formula, symmetry, method, result
C9H6N12S4Zn4, "R3m, No. 160", r2SCAN+rVV10, ρ_calc 2.45 g/cm^3
TlCu2IBr2, "P2_1/m, No. 11", r2SCAN+rVV10, electron DOS mass mde 0.49 m₀; effective density of states in the conduction band at 300 K 8.6e+18 cm⁻³; energy separation to the next conduction band 0.88 eV; mh 2.8 m₀; hole density-of-states effective mass 3.9 m₀; effective DOS Nv (T = 300 K) 1.9e+20 cm⁻³
Pr2Ir3Ge5, "Ibam, No. 72", r2SCAN, DOS(EF) 0.35 per eV per atom
Sr3Ga8Ti3O20, "P-1, No. 2", r2SCAN+U, stiffness matrix element C44 45.5 GPa; stiffness matrix element C55 50.2 GPa; stiffness matrix element C66 49.6 GPa; stiffness matrix element C14 -8.8 GPa; stiffness matrix element C15 -17.0 GPa; stiffness matrix element C16 -10.5 GPa
Ba2LaFeO5, P21/c, r2SCAN+U, modulus of rigidity 33.3 GPa; elastic modulus 86.3 GPa; Poisson's ratio 0.30; ρ_calc 5.77 g/cm^3; modulus of hydrostatic compression 69.1 GPa; universal anisotropy index A^U 0.23
Bi2Se2S, "R3m, No. 160", r2SCAN+rVV10 shifted to the HSE06 gap, static refractive index n(0) 3.88; high-frequency dielectric constant ε∞ 15.0; RI at 589 nm 5.32; long-wavelength refractive-index anisotropy 0.210; Δn at 589 nm 0.578; lowest photon energy with direct absorption coefficient α_dir ≥ 1 μm⁻¹ 1.43 eV
Sr5MnFe4O10, "Fmmm, No. 69", r2SCAN+U, closest Mn–O contact distance 1.91 Å; closest Fe–O contact distance 1.97 Å; closest Sr–O contact distance 2.64 Å
Ca2FeB10, "Pbam, No. 55", r2SCAN, volume per atom 10.2 Å^3/atom